Computed values

r2SCAN+U run on BaFe2IrO6(O2) (C2/m, #12) finished: average atomic basin volume of barium from Bader analysis = 24.2 Å^3, average atomic basin volume of iron from Bader analysis = 8.9 Å^3, average atomic basin volume of iridium from Bader analysis = 10.5 Å^3, average atomic basin volume of oxygen from Bader analysis = 12.9 Å^3
r²SCAN run on Pt2GaSb (P-6m2, #187) finished: average atomic basin volume of platinum from Bader analysis = 21.3 Å^3, average atomic basin volume of gallium from Bader analysis = 13.7 Å^3, average atomic basin volume of antimony from Bader analysis = 19.1 Å^3
r2SCAN+U run on BaHoFe4O7 (P1, #1) finished: average atomic basin volume of barium from Bader analysis = 24.2 Å^3, average atomic basin volume of holmium from Bader analysis = 13.1 Å^3, average atomic basin volume of iron from Bader analysis = 10.7 Å^3, average atomic basin volume of oxygen from Bader analysis = 14.2 Å^3
r²SCAN run on CaInSn4 (Cmmm) finished: average atomic basin volume of calcium from Bader analysis = 15.5 Å^3, average atomic basin volume of indium from Bader analysis = 28.9 Å^3, average atomic basin volume of tin from Bader analysis = 29.9 Å^3